Computed values

1. Au [Fm-3m], Ga substituting for Au, 12.5% Ga: r2SCAN (remark: doubtful: the k-mesh, or the interpolation on it, may be too coarse) D(E) averaged from about 0.4 eV below to about 0.4 eV above EF 0.290 states/eV per atom